Calculated properties

compound  space group  case  theory  remark  E_f [eV/atom]
ordered Ba₀.₅Ca₀.₅Cu₄Sb₂  C2/m  -  HSE06 hybrid DFT  doubtful: it includes the strain energy of another functional's geometry  -0.29
W₄GeC  P2/c  -  DFT (PBEsol)  -  0.40
Ni₄Pt₃Ge₄  P3m1  -  AM05  doubtful: it includes the strain energy of another functional's geometry  -0.25
PdNb₃  Pm-3n  -  TM  -  -0.15
Ti₃TaSi₂  Fmm2  -  PET-OMat-S (machine-learned potential)  -  -0.67
AgNiPt₄  P4/mmm  magnetic ordering: ferromagnetic  r2SCAN meta-GGA  -  -0.06
PtCo₄Rh₃  Pmm2  -  SevenNet-0 (machine-learned potential)  -  0.02
PdPtFe6  P-6m2  -  TM  doubtful: it includes the strain energy of another functional's geometry  0.07
AlGaCaSe₂TeS  P1  -  r2SCAN meta-GGA  doubtful: it includes the strain energy of another functional's geometry  -1.17
SrAl2PtO6  R-3  -  MACE-MPA-0 (machine-learned potential)  -  -2.46
Al₃AsSeS₂  Cm  -  optB88-vdW  -  -0.50
Hf₃CaSr₂O₉  Pm  -  DFT (PBEsol)  -  -3.42
TiMn₂ZnO₆  R3  -  r2SCAN meta-GGA  -  -2.35
Al₃Co₃MoTa  Pmm2  -  rVV10  -  -0.17
LuLiCs₂I₆  Fm-3m  -  r2SCAN meta-GGA  -  -1.79
Ir₃ZrY₂  P4/mmm  -  r2SCAN meta-GGA  -  -0.94